| Crystal | Space group | Case | Theory | Remark | Result |
|---|---|---|---|---|---|
| SiH₂Cl₂ on O-precovered Ru(0001) (quarter monolayer, hcp hollows, 2×2 periodicity) | - | 0.99 intact molecules per nm² | vdW-DF2 | at best metastable, as a reacted form is lower in r2SCAN+rVV10 | shortest Cl-Ru bond length between adsorbate and surface 2.86 Å |
| wurtzite AlN doped with 45.8% Sc on the cation sites | - | unstressed single-domain crystal, disorder represented by a single Al₂₆Sc₂₂N₄₈ quasirandom cell | r2SCAN | functionals disagree widely | effective thin-film piezoelectric constant d33,f, clamped in plane, along c 21.01 pm/V |
| interstitial N at the coincidence interface of Al3Sc(111) with N-terminated WC-type TaN(0001) | - | one solute atom per 0.87 nm², matched at 1:4 surface cells, rotated by 0°, TaN strained by -1.6% and -1.6% | RPBE | the same calculation in r2SCAN missed its lab check; an idealized interface, with no sites tried inside the TaN; the conductor would break within itself first; the fracture surfaces are metastable | Rice-Wang change in cleavage work per impurity atom (negative when embrittling), impurity left on the TaN side of the cleaved interface 0.95 eV |
| Pca2_1 HfO₂ (111) slab in vacuum (5 cation layers) | - | polar axis [001], no adsorbates | r²SCAN+rVV10 | not checked against measurements | ⟨d_bond⟩ in cation layer 1 from the P+ face 2.104 Å; ⟨d_bond⟩ in cation layer 2 from the P+ face 2.121 Å; ⟨d_bond⟩ in cation layer 3 from the P+ face 2.123 Å; ⟨d_bond⟩ in cation layer 4 from the P+ face 2.124 Å; ⟨d_bond⟩ in cation layer 5 from the P+ face 2.106 Å |
| amorphous TiO2 with 4.1 OH per nm² | - | reaction Ru(tmm)(CO)3 → Ru(tmm)(CO)2* + CO (Ru(tmm)(CO)3 = tricarbonyl(trimethylenemethane)ruthenium) at a full inhibitor layer of butylphosphonic acid (bound by BuPO3H2 + OH* → PC4H10O3* + H2O; 3.4 per nm²), less one molecule per cell,, 1.46 nm² cell, gas at 10 Pa | transition-state theory on rev-vdW-DF2//r²SCAN+rVV10 | not checked against measurements; a lower path may exist; no saddle was found; one patch of a glass that a learned potential made; the products lie above the transition state; the reference layer relaxed to a lower form; with estimated vibrations | log10(net TOF / s⁻¹) at 150 °C, without competing reactions -26.3; log10(net TOF / s⁻¹) at 250 °C, without competing reactions -21.4; log10(net TOF / s⁻¹) at 350 °C, without competing reactions -18.0 |
| Al single atom on defective free-standing 1H-MoSe₂ monolayer with a four-atom vacancy (1 Mo + 3 neighbouring Se) cut from the upper side | - | - | rev-vdW-DF2 on r²SCAN+rVV10 geometries | the same calculation in r2SCAN+rVV10 missed its lab check | adsorption energy at the most stable site, relative to the isolated atom (positive = bound) 4.07 eV; transition-state energy for penetration relative to the free atom -3.66 eV; energy of the lowest-energy site referenced to the adatom on the pristine sheet -2.80 eV; transition-state energy of through-layer migration, adatom on the pristine layer as reference -2.39 eV |
| Ne + Ta system (two neutral atoms in free space) | - | lowest electronic state identified | scalar-relativistic r²SCAN | - | ε_HOMO(R = 2 Å) -4.20 eV; ε_HOMO(R = 2.2 Å) -4.29 eV; ε_HOMO(R = 2.4 Å) -4.38 eV; ε_HOMO(R = 2.6 Å) -4.47 eV; ε_HOMO(R = 2.8 Å) -4.54 eV; ε_HOMO(R = 3 Å) -4.59 eV |
| a-InGaZnO₄ (cooling rate 270 K/ps) | - | Ga atom (neighbours O at 1.83, 1.86, 1.87 and 1.88 Å; nearest metal Zn at 2.89 Å), quenched structure 4, no defects | r2SCAN | not checked against measurements; a learned potential made the glass | initial-state Ga 1s core-level binding energy shift relative to the Ga average in the defect-free film 0.15 eV |
| BO_ad → B_ad + O_ad on RhSi(011) (MnP-type, Si-terminated, axes b < a < c) | - | - | RPBE//rev-vdW-DF2 | not checked against measurements | reaction energy for separately adsorbed reactants and products 2.33 eV |
| silicon (100) surface (2×1) whose dimers each carry one hydrogen atom and one OH group, with all the groups on the same side of the row | - | C atom (in C2HF3O2; bonded to 3 F and C) of reacted CF3COOH (inserted into a surface Si-Si bond), coverage 0.85 × 10¹⁴ cm⁻² | r²SCAN on r²SCAN+rVV10 geometries | other products may be lower; less sure, as electrons probably drifted into a level that the hole pulls down | Bader charge on core-ionised C, counting the hole's positive charge 0.89 e; number of electrons gained by the adsorbate on core-hole formation from Bader analysis, which overestimates the charge transfer 0.23 |
| H-transfer step from adsorbed MoH₂ to the Mo(110) surface, MoH₂* → MoH* + H* | - | - | rev-vdW-DF2 | this method missed its lab check | activation energy from the adsorbed reactant 0.26 eV |
| rutile TiO2 with 2 Al for Ti and 1 O vacancy in 8 formula units | - | lowest arrangement found, (001) film at +2% biaxial strain, space group Cm, the ideal rutile cell's axes a ≤ b, single domain at 0 K and fixed strain | PBEsol | the same calculation in r2SCAN+rVV10 missed its lab check; the cell is polar, so this may be a frozen ferroelectric's response; undoped rutile TiO2 comes out much too soft | effective dielectric constant perpendicular to the film plane over a ±1 MV/cm field range 85.2; out-of-plane polarization change ΔP⊥ under a field of 1 MV/cm applied in the stiffer sense 6.89 μC cm⁻²; stored energy density at an out-of-plane field of 1 MV/cm in the stiffer direction 3.30 J/cm³ |
| V_O defect in the interface region of SiO₂ on Si(110) | - | 4.7 Å deep in the a-SiO₂ layer measured from interface 2, bonded to 2 Si | HSE06 | one site in one model | spin-only total magnetic moment of the supercell, charge state +1 1 μ_B; d_min(Si–Si) across the vacancy, q = +1 4.64 Å; Hirshfeld spin on the main spin-bearing atom, Si, q = +1 0.66 μ_B |
| third transition state in the aqueous cleavage of the Si-O bond of Si(OH)3-OAl(OH)3⁻ (a cluster model of a silicate of Al) by acid hydrolysis with H3O⁺ | - | 3 further explicit waters, etchant at 1 mol/L, associative path; at this point: Si-O breaks and H transfer | B3LYP-D4/C-PCM | - | Si–O distance to the leaving group 2.007 Å; modulus of the imaginary frequency ωi 513 cm-1 |
| hydroxylated α-Al2O3(0001), with 15.3 bridging OH per nm² | - | Cl atom (bonded to Zn; accepting an H bond from O; one of 2 alike) of intact adsorbed ZnCl2, coverage 0.73 per nm² | r²SCAN ΔSCF on r²SCAN+rVV10 geometries | its lab check passed, but had no case like this | chlorine 2p3/2 ionisation energy referred to the adsorbate-free surface's vacuum level after calibration against a single measured line 202.47 eV |
| wurtzite AlN with Be on 6.25% of the cation sites and compensating vacancies on 2.08% of the N sites | - | stress-free, one quasi-random Al45Be3N47 cell | r2SCAN | - | longitudinal wave velocity along the c axis at constant electric displacement 10.97 km s⁻¹ |
| amorphous In-Zn oxide (In:Zn = 1:1) | - | O atom (bonded to 2 In and 1 Zn; 3.86 Å from the defect) at interstitial H (charge -1; as H on metal; nearest metals In at 1.8 Å, Zn at 1.9 Å, In at 2.5 Å, In at 2.8 Å and Zn at 2.8 Å) | r2SCAN | such values missed their lab check; a learned potential made the glass; usually not the lowest form at this charge | C_Q (e²qQ/h) of ¹⁷O 3.69 MHz; η (EFG) 0.54 |
| (101) face of low cristobalite (SiO₂) bearing 4.9 F atoms per nm² | - | etch step (*O)3SiF + Cl(g) → (*O)2SiClF + *O• (Cl• breaking the Si-O back bond, from the Si side), in-plane cell area of 1.63 nm² | RPBE//r²SCAN+rVV10 | r2SCAN+rVV10 missed its lab check on barriers; a lower path may exist; semilocal DFT tends to lower or remove radicals' barriers; without the halogen atom's spin-orbit coupling | transition-state energy minus the sum of the isolated reactant energies 1.28 eV |
| Rh2Si | Pnma | (102) surface, outer planes as cut: Rh/Rh/Rh/Rh at depths of 0.0/0.2/0.3/0.5 Å, axes: 5.5 × 3.9 × 7.4 Å | optB88-vdW//rev-vdW-DF2 | not checked against measurements | specific surface energy (at mid-range chemical potentials) 2.59 J/m2 |
| Cu3Pt | Pm-3m | slip by 1/6[11-2] on (111), between atomic planes 2.13 Å apart | PBEsol on r²SCAN geometries | not checked against measurements | unstable stacking-fault energy, relaxed only along the normal 197 mJ/m²; GSFE at full slip (normal relaxation only) 129 mJ/m² |
| H at an interstitial site in amorphous In-Zn oxide (In:Zn = 1:3 at. ratio) | - | averaged over samples | HSE06 + transition-state theory with r²SCAN prefactors | a learned potential made the glass; the activation energy is too high, to judge by measurements | log10 of the effective defect diffusivity in cm²/s at 100 °C, Fermi level at the conduction band minimum, including trapping at charge -1 -19.0; log10 of the effective defect diffusivity in cm²/s at 200 °C, Fermi level at the conduction band minimum, including trapping at charge -1 -15.2; log10 of the effective defect diffusivity in cm²/s at 300 °C, Fermi level at the conduction band minimum, including trapping at charge -1 -12.7; log10 of the effective defect diffusivity in cm²/s at 400 °C, Fermi level at the conduction band minimum, including trapping at charge -1 -11.0 |
| cubic niobium | Im3̄m, #229 | unsupported 0.48-nm-thick nanosheet with (111) faces, made, 5-atomic-layer film with current flowing along [12̄1] at 300 K | RPBE on rescaled r²SCAN geometries | not checked against measurements | Sharvin conductance per width GSh/W at a Fermi-level offset of -0.2 eV 3.97 G₀/nm; Sharvin conductance per width GSh/W at a Fermi-level offset of -0.1 eV 3.66 G₀/nm; Sharvin conductance per width GSh/W at a Fermi-level offset of +0.1 eV 4.11 G₀/nm; Sharvin conductance per width GSh/W at a Fermi-level offset of +0.2 eV 4.74 G₀/nm |
| non-crystalline Ga-Zn oxide of metal composition Ga:Zn = 5:1 | - | Ga atom (bonded to 4 O at 1.83 to 1.92 Å), quenched structure 2, no defects | r²SCAN with semicore states | such values missed their lab check; a learned potential made the glass | gallium-71 quadrupolar coupling C_Q -12.4 MHz |
| dissociation step [Ru(C₃H₂O₄)(H₂O)₄]⁺ = [Ru(C₃H₂O₄)(OH)(H₂O)₃] + H⁺ (aqueous) | - | ligand, in any protonation state: malonate | PBE0-D3(BJ)/SMD//B3LYP-D4 with no outer waters and a literature proton hydration energy | the same calculation in ωB97M-V/SMD missed its lab check; the method's mean absolute error on like measurements is 4.1 log units | −log₁₀ Ka (T = 25 °C) 0.7 |
| zinc-blende indium phosphide | - | Hᵢ center, each chemical potential set to the energy per atom of the pure element | HSE06 | not checked against measurements | E_form (EF at midgap) 0.89 eV; lowest-formation-energy charge state at midgap 1 e; charge-state +1 formation energy (EF at the VB maximum) 0.18 eV; charge-state -1 formation energy (EF at the VB maximum) 2.77 eV |
| the gas-phase reaction cyclo[C(CH3)CH2CH2CHCHCH] → cyclo[C(CH3)CH2CHCHCHCH] + H | - | - | a collision-limit estimate on ωB97M(2)//PBE0-D3(BJ) with Lindemann falloff | not checked against measurements | decadic logarithm of the maximum rate coefficient in s⁻¹ at 300 °C in 100 Pa of N₂ -12.2 |
| one-electron reduction of [Ru(C₆H₄O₂)(H₂O)₄]⁺ to [Ru(C₆H₄O₂)(H₂O)₄] in aqueous solution | - | ligand, in any protonation state: catecholate | ωB97M-V/C-PCM//B3LYP-D4 with no outer waters and a literature proton hydration energy | the same calculation in ωB97M-V/SMD missed its lab check | standard electrode potential vs SHE 0.01 V |
| Sc + Re system (two neutral atoms in free space) | - | lowest-energy electronic solution found, head-on encounter, energy as ECM | scalar-relativistic CCSD(T) | not checked against measurements; lacks spin-orbit coupling, which matters here | r_min at 10 eV 1.476 Å; r_min at 30 eV 1.290 Å; r_min at 100 eV 1.055 Å |
| aqueous reaction SiF₃-CH₃ + H2O (Si–C cleavage, low-k organosilicate cluster model) | - | 4 additional explicit water molecules, pure water, associative mechanism | DLPNO-CCSD(T)/CBS//B3LYP-D4 plus ωB97M-V/SMD solvation | this method missed its lab check | ΔG of the product complex vs. separated reactants (25 °C) -50.7 kJ/mol |
| Ti(CH3)Cl3 adsorbed on Si-terminated C49-TiSi2(021) (axes a < c < b) | - | - | optB88-vdW//rev-vdW-DF2 | the same calculation in rev-vdW-DF2 missed its lab check on binding energies | free energy of adsorption with harmonic vibrational contributions at 200 °C and 10 Pa 0.65 eV; free energy of adsorption with harmonic vibrational contributions at 300 °C and 10 Pa 0.89 eV; free energy of adsorption with harmonic vibrational contributions at 400 °C and 10 Pa 1.13 eV |
| clean Co(0001) | - | reaction MoO2Cl2 → MoOCl2* + O* at a full inhibitor layer of (dimethylamino)trimethylsilane (bound by SiMe3(NMe2) → SiC5H14N* + ½ H2; 2.0 per nm²), 1.47 nm² slab cell, gas phase at 10 Pa | transition-state theory on optB88-vdW//r²SCAN+rVV10 | not checked against measurements; its electronic state is in doubt; with estimated vibrations | log10 of the first-order rate constant for reaction of the adsorbed species, in s⁻¹, at 400 °C 6.3 |
| 3L-WSe₂ in the AbA/BcB/CaC configuration | - | planes listed from the bottom, A/B/C for anions, doped via symmetric top and back gates, Fermi-Dirac smearing of 300 K, atomic coordinates frozen | rev-vdW-DF2 | not checked against measurements | fraction of free carriers localised on layer 1 from the bottom at a hole concentration of 0.3×10¹³ cm⁻² 0.15; fraction of free carriers localised on layer 2 from the bottom at a hole concentration of 0.3×10¹³ cm⁻² 0.57; fraction of free carriers localised on layer 3 from the bottom at a hole concentration of 0.3×10¹³ cm⁻² 0.28; fraction of carriers in layer 1 from the bottom at an electron density of 0.3×10¹³ cm⁻² 0.38; fraction of carriers in layer 2 from the bottom at an electron density of 0.3×10¹³ cm⁻² 0.45; fraction of carriers in layer 3 from the bottom at an electron density of 0.3×10¹³ cm⁻² 0.17 |